As₃SbSeTe₅ (P1, triclinic), phosphorus at the tellurium position (site 4 of 5), 1 in every 15 substituted | PET-OMat-S (machine-learned potential) | substitution energy 0.75 eV
AgAl (Pm), Si substituting for Al (site 2 of 4), 1 in 16 | r²SCAN | substitution energy 0.78 eV
Sc₃InN₄ (I4/mmm, tetragonal), tin at the indium position, 1 in every 4 substituted | MACE-MPA-0 (machine-learned potential) | substitution energy 0.32 eV
Cd₂SSe (P4/mmm, tetragonal), chlorine at the sulfur position, 1 in every 8 substituted | r2SCAN+SOC (remark: doubtful: it includes the strain energy of another functional's geometry) | substitution energy -0.66 eV
Sn₃Ge₂SiN₈ (Imm2, orthorhombic), bismuth at the germanium position, 1 in every 4 substituted | GGA-PBE | substitution energy 2.94 eV
Nb2WCN2 (P3m1), O substituting for N (next to 6 Nb), 1 in 8 | GGA-PBEsol | substitution energy -1.20 eV
chalcopyrite AgGaSe₂, lead at the silver position, 1 in every 8 substituted | DFT-LDA (remark: doubtful: it includes the strain energy of another functional's geometry) | substitution energy 0.88 eV
Sb4SeS5 (P21/m), P substituting for Se, 1 in 4 | GGA-PBEsol | substitution energy 1.51 eV
SnSi₃ (P-6m2, hexagonal), indium at the silicon position (next to 4 Si), 1 in every 24 substituted | GGA-PBEsol (remark: doubtful: it includes the strain energy of another functional's geometry) | substitution energy 0.55 eV
Co₉S₈ (I4/mmm, tetragonal), copper at the cobalt position (6-fold site), 1 in every 18 substituted | GGA-PBEsol | substitution energy 1.53 eV
LaGd₃O₆ (Pm, monoclinic), phosphorus at the oxygen position (site 1 of 6), 1 in every 18 substituted | MACE-MPA-0 (machine-learned potential) | substitution energy 5.32 eV
Ge₂Si (Pmn2₁, orthorhombic), gallium at the germanium position (next to 3 Ge and 1 Si), 1 in every 16 substituted | DFT-LDA (remark: doubtful) | substitution energy 0.28 eV
Cd₄HgS₅ (Cm, monoclinic), chlorine at the sulfur position (site 3 of 5), 1 in every 15 substituted | DFT-LDA (remark: doubtful: it includes the strain energy of another functional's geometry) | substitution energy 0.24 eV
Al₂SbAs (P-4m2, tetragonal), germanium at the aluminum position, 1 in every 16 substituted | GGA-PBE (remark: doubtful: it includes the strain energy of another functional's geometry) | substitution energy 1.32 eV
AgHf₂Sb₃ (P-4m2, tetragonal), niobium at the hafnium position, 1 in every 8 substituted | r²SCAN (remark: doubtful: it includes the strain energy of another functional's geometry) | substitution energy 0.81 eV
marcasite-type FeSe₂, iodine at the selenium position, 1 in every 16 substituted | GGA-PBE | substitution energy 1.60 eV
Ga₃PAsSb (P3m1, trigonal), selenium at the antimony position, 1 in every 4 substituted | DFT-LDA (remark: doubtful: it includes the strain energy of another functional's geometry) | substitution energy -0.45 eV
Cd₂SbTaAs₄ (Pmm2, orthorhombic), selenium at the arsenic position (next to 2 Cd and 2 Sb), 1 in every 16 substituted | GGA-PBEsol | substitution energy -0.67 eV
ScInSi₂O₇ (C2, monoclinic), gallium at the silicon position, 1 in every 6 substituted | DFT-LDA (remark: doubtful: it includes the strain energy of another functional's geometry) | substitution energy 5.82 eV
In₂Al₂N₃P (Pmm2, orthorhombic), zinc at the aluminum position (next to 2 N), 1 in every 8 substituted | SevenNet-0 (machine-learned potential) | substitution energy 1.39 eV
HfZrS₃Se (P3m1, trigonal), bromine at the sulfur position (site 1 of 3), 1 in every 12 substituted | PBE+D3(BJ) | substitution energy 0.31 eV
HfSiC2 (Cmc21), Bi substituting for Si, under +1.5% of biaxial strain in the (10-10) plane (on the ordered crystal's own axes), 1 in 8 | r²SCAN (remark: doubtful: it includes the strain energy of another functional's geometry) | substitution energy 3.54 eV
Pt₂Al₃ (P-3m1, trigonal), cadmium at the aluminum position (11-fold site), biaxial ε_∥ = -0.8% on (0001), doping level 1/27 | GGA-PBEsol (remark: doubtful) | substitution energy 1.33 eV
PtTe (R-3m, rhombohedral), phosphorus at the tellurium position, biaxial ε_∥ = +1% on (0001), doping level 1/14 | GGA-PBEsol (remark: doubtful) | substitution energy 0.39 eV
Al₂SeS (P-6m2, hexagonal), tin at the aluminum position (next to 1 Al and 3 S), 1 in every 16 substituted | PET-OMat-S (machine-learned potential) (remark: doubtful: it includes the strain energy of another functional's geometry) | substitution energy 1.48 eV
Ba3HfTi2O9 (Pmm2), Sr substituting for Ba (site 1 of 2), 1 in 6 | vdW-DF (remark: doubtful: it includes the strain energy of another functional's geometry) | substitution energy 0.01 eV
GeSb₂Se₂Te₂ (R3m, rhombohedral), bismuth at the antimony position (site 2 of 2), 1 in every 8 substituted | GGA-PBE (remark: doubtful: it includes the strain energy of another functional's geometry) | substitution energy -0.27 eV
HfSnS₂Se₂ (P3m1, trigonal), iodine at the sulfur position (next to 3 Hf), 1 in every 8 substituted | r2SCAN+rVV10 (remark: doubtful: it includes the strain energy of another functional's geometry) | substitution energy 1.04 eV
hcp Pt (P6₃/mmc, hexagonal), substitutional gold, 1 in every 36 substituted | r²SCAN | substitution energy 0.30 eV
GaAlN₂ (P3m1, trigonal), silicon at the aluminum position (site 2 of 3), 1 in every 12 substituted | vdW-DF-C09 (remark: doubtful: it includes the strain energy of another functional's geometry) | substitution energy 2.60 eV
GaBN₂ (P3m1, trigonal), lead at the gallium position (site 1 of 3), 1 in every 12 substituted | DFT-LDA (remark: doubtful: it includes the strain energy of another functional's geometry) | substitution energy 6.16 eV
Si6CGe5 (Pmm2), B substituting for Si (site 2 of 4), 1 in 12 | PET-OMat-S (machine-learned potential) | substitution energy 1.48 eV